- NbZrTi<sub>2</sub>Si<sub>8</sub> [Amm2, no. 38]: DFT (LDA) electronic DOS in a window of about ±0.4 eV centered on the Fermi energy 0.350 states/eV per atom
- Rb<sub>4</sub>SnO<sub>4</sub> [P-1, no. 2], +1% uniaxial strain along [100]: WC theoretical energy gap 2.27 eV